Simulation summary

Q: What does HSE06 on r2SCAN+rVV10 geometries give for a free-standing (011) slab of monoclinic (P21/c) Hf0.5Zr0.5O2 with 8 cation layers (alternating Hf and Zr planes, bare surfaces) (remark: not checked against measurements; the k-mesh can miss a band edge)?
A: The ionisation potential averaged over the two faces is 6.96 eV, the EA (average of both surfaces) is 1.69 eV and the calculated electronic band gap (counting any surface states) is 5.27 eV.

Q: What does r2SCAN+rVV10 give for a free-standing (-111) film of 2 cation layers cut from monoclinic (P21/c) ZrO2 (with 4 × (O replaced by 2 F) on each face per 44 Å² cell) (remark: not checked against measurements; it may have no barrier to the lower form; only metastable; the k-mesh can miss a band edge)?
A: The ionisation potential referenced to the higher of the two faces' vacuum levels is 9.73 eV, the E_vac − E_VBM at the surface with the lower E_vac is 9.66 eV, the electron affinity χ on the side with the higher vacuum level is 4.72 eV, the electron affinity (EA) on the lower-vacuum-level side is 4.66 eV and the calculated electronic band gap (counting any surface states) is 5.01 eV.

Task: estimate the HSE06 on r2SCAN+rVV10 geometries result for a free-standing (110) slab of tetragonal (P42/nmc) HfO2 with 6 cation layers (indexed with a = 3.6 Å, b = 3.6 Å, c = 5.2 Å, coverage of 2 HF per 26 Å² on each surface) (remark: not checked against measurements; it may have no barrier to the lower form; sensitive to the arrangement of H; only metastable; the k-mesh can miss a band edge).
Answer: ionisation potential averaged over the two faces 8.25 eV, EA (average of both surfaces) 1.83 eV and calculated electronic band gap (counting any surface states) 6.42 eV